DFT results

ScRhS (F-43m) / HSE06 hybrid DFT / calculated energy gap 0.32 eV
tetragonal BeCu2SiS4 (I-42m), +3% biaxial strain in the (100) plane, other dimensions held / r2SCAN+D4 / calculated energy gap 1.77 eV